We ran MS2 on a 2D sheet of MoS$_{2}$ and found that its ionization energy is 6.10 eV.
We ran PBE+D3(BJ) on HfSSe (space group P3m1) and found that its volume per atom is 22.9 Å^3/atom.
We ran DFT-PBEsol on InAlSbAs (space group P3m1) (1/1 SL) and found that its volume per atom is 28.5 Å^3/atom.
When CoNiAgCuSn$_{4}$ (space group Pm) (2/2 SL) is calculated with DFT-PBEsol, the D$_{calc}$ is 8.655 g/cm^3, the average nearest-neighbor distance is 2.566 Å, the lattice parameter a is 5.215 Å, the b-axis lattice constant is 4.029 Å, the c is 13.95 Å and the ∠(a, c) of the conventional cell is 90.06 deg.
When ordered PtGe$_{0.5}$Si$_{0.5}$ (space group Pmn2$_{1}$) is calculated with PW91, the formation energy per atom is -0.52 eV/atom.
We ran EAM (force field) on CoPtNi2 (space group P2/m) and found that its bulk modulus K is 201 GPa.
We ran DFT (r2SCAN) on MnSb (space group P6$_{3}$/mmc) and found that its magnetic moment is 1.65 μ_B/atom. In the lab, it shows a saturation moment per atom of 1.75 μB.
We ran PET-MAD-S 1.6 (machine-learned potential) on ZrTiNb2Si4 (space group Pmmm) (1 + 1 superlattice) and found that its formation energy per atom is -0.41 eV/atom.
When Nb$_{2}$Mo$_{2}$W$_{2}$IrPt (space group P1) (4/4 SL) is calculated with DFT (LDA), the volume per atom is 15.5 Å^3/atom.
When Cd$_{4}$S$_{2}$TeSe (space group I$\bar{4}$2m) is calculated with PET-OMAD-S (machine-learned potential), the volume per atom is 27.7 Å^3/atom.
We ran HSEsol on a 2D sheet of BiAsSe$_{2}$Te (two monolayers in the same orientation, tellurium above bismuth) and found that its calculated smallest direct gap is 0.832 eV.
We ran PET-MAD-S 1.6 (machine-learned potential) on Ag$_{2}$In$_{5}$Sn (space group P4mm) and found that its volume per atom is 23.2 Å^3/atom.